1. NaBiS2 (sodium bismuth sulfide) [P4/mmm, tetragonal]: PET-OMAD-S (machine-learned potential) E − E(Fdd2 ordering) 67.21 meV per atom